A two-dimensional crystal of As2 Ca1 Ge2 (R-3m) (1 ML) was studied in DFT-r2SCAN, where its conduction band minimum below the vacuum level equals 3.62 eV.

A neutral Al vacancy (site 1 of 5) in Ba2MgAl7 (P-4m2) (30-atom cell, from the pure elements) was studied in DFT-HSE06 (remark: doubtful: it includes the strain energy of another functional's geometry), where its defect formation energy equals 2.31 eV.

The (100) surface of ZnO (Pnma) (14.2 Å film) was studied in DFT-r2SCAN, where its ionization energy equals 6.04 eV. In experiments on ZnO (P63mc), the ionisation energy is 7.82 eV (photothreshold).

Within DFT-PBEsol, a film with its surfaces parallel to the (001) planes of Cu1 Hf1 Si4 Zr1 (about 7 Å thick, orientation given in the ordered crystal's axes, with silver in place of the outermost copper) is found to have a mean nearest-neighbour distance of 2.538 angstrom, a vertical distance between the top and bottom atoms of 6.070 angstrom and a substituent–host NN distance in the slab of 2.537 angstrom.

The V_Mg^{×} defect in Ag2 Mg1 S4 Si1 (I-42m) (32-atom supercell, elemental reference states) was studied in DFT-PBEsol (remark: doubtful), where its defect formation energy equals 4.01 eV.

Within DFT-r2SCAN, Lu2 O7 Si2 (P2_1/c) (remark: doubtful) is found to have a direction-averaged hole mass mh (harmonic mean) of 1.889 m₀.

Cr1 I6 Tl1 V1 (P312) was studied in DFT-PBEsol, where its lowest ω_opt(Γ) (< 0 if imaginary) equals 26.68 1/cm.

Zn11CdS2Se10 (R3) (far pair) was studied in PET-OMAD-S (machine-learned potential), where its pair interaction energy (negative = attractive) equals 0.042 eV.